Simulation summary

| compound | symmetry | system | functional | result |
|---|---|---|---|---|
| VMgPO<sub>6</sub> | #8 | - | HSE06 | mean distance between the phosphorus site and the 4 closest atoms 1.614 Å |
| C<sub>2</sub>F<sub>6</sub>Se | #11 | at 3 GPa | HSE06+D3 | lattice parameter a 5.520 Å; D<sub>calc</sub> 3.198 g/cm^3; mean NN distance 1.479 Å; minimum distance from C to its nearest neighbors 1.334 Å; longest C–X distance (X = first-shell neighbor) 1.476 Å |
| Ge2Mg3ZnO6 | P4mm | - | r²SCAN+rVV10 | D<sub>calc</sub> 3.738 g/cm^3; mean NN distance 1.987 Å; lattice parameter a 3.840 Å; c lattice constant 11.43 Å; mean distance between the magnesium site and the 4 closest atoms 1.965 Å |
| Be<sub>4</sub>CsSb<sub>3</sub> | #123 | - | PBEsol | volume per atom 22.7 Å³ per atom |
| CaGe<sub>2</sub>S<sub>3</sub> | #139 | on the lattice of CaSn2S3 | WC | directional harmonic mean hole mass ⟨1/m<sub>h</sub>*⟩⁻¹ 0.202 m_0 |
| Mg<sub>2</sub>Ge<sub>2</sub>P<sub>3</sub>As | #38 | P1 order with 50% unlike pairs | r²SCAN | formation energy per atom -0.27 eV per atom |
| Ti<sub>3</sub>Sr<sub>4</sub>O<sub>10</sub> | #139 | at 3 GPa | HSE06 | computed E<sub>g</sub> (direct) 3.696 eV |
| Pt<sub>3</sub>WS<sub>8</sub> | #12 | - | rVV10 | D<sub>calc</sub> 7.299 g/cm^3; mean NN distance 2.429 Å; lattice parameter a 12.20 Å; unit-cell parameter b 3.567 Å; c lattice constant 12.24 Å; conventional unit cell angle β 118.8 degrees |
| ZrPd5Ga | P4/mmm | +1% uniaxial strain along [001] | PBEsol | volume per atom 15.8 Å³ per atom |
| AlGa<sub>4</sub>CuTe<sub>8</sub> | #111 | -1.5% uniaxial strain along [001] | PBEsol | median ħω of optical transitions 3.086 eV; strain-induced change in total energy 0.779 meV atom⁻¹; σ (uniaxial, tension positive) -0.544 GPa |
| C<sub>6</sub>H<sub>6</sub>F<sub>8</sub>O<sub>6</sub> | #15 | at 4 GPa | rVV10 | directional harmonic mean hole mass ⟨1/m<sub>h</sub>*⟩⁻¹ 2.077 m_0 |
| SnAlV<sub>6</sub> | #200 | - | SevenNet-0 (machine-learned potential) | volume per atom 14.6 Å³ per atom |
| Re<sub>2</sub>HfS<sub>3</sub>Se<sub>2</sub>Te | #8 | - | LAK | directional harmonic mean hole mass ⟨1/m<sub>h</sub>*⟩⁻¹ 1.508 m_0 |
| AlAuSe<sub>2</sub> | #122 | - | MACE-MPA-0 (machine-learned potential) | formation energy per atom -0.48 eV per atom |
| InAuPd | #107 | - | r²SCAN | computed energy band gap 0.00 eV |
| Rb2AgBr7 | I4/mmm | - | DD-RSH-CAM | computed E<sub>g</sub> (direct) 1.462 eV |